Calculated properties

Calculations on Rb₃AgH₄ (Imm2) with HSE06 yield a mean atomic volume of 22.7 Å³/atom. With SevenNet-l3i5 (machine-learned potential), we obtain for CaIrIn₂ (Cmcm) a mean atomic volume of 23.0 Å³/atom.